amorphous In-Zn mixed oxide with a molar In-to-Zn ratio of 1:1, O atom (bonded to 1 In and 3 Zn at 1.93 to 2.25 Å), pristine structure from quench run 3; HSE06 on r2SCAN geometries (remark: such values missed their lab check; a learned potential made the glass); nuclear quadrupole coupling constant C_Q of ¹⁷O: 2.66 MHz